{"formula": "Y2ZrAu6", "sg": "C2/m", "xc": "r²SCAN", "worst-axis ρ0λ [×10⁻¹⁶ Ω m²]": 32.5}
{"formula": "Y2CoZn", "sg": "Amm2", "xc": "r²SCAN", "worst-axis ρ0λ [×10⁻¹⁶ Ω m²]": 45.1}
{"formula": "TaNbGaC", "sg": "P63mc, #186", "xc": "r²SCAN", "worst-axis ρ0λ [×10⁻¹⁶ Ω m²]": 31.7}
{"formula": "Fr3KCd2F9", "sg": "P-3m1, #164", "xc": "r²SCAN", "worst-axis ρ0λ [×10⁻¹⁶ Ω m²]": 238, "spin polarisation of the current [%]": -100}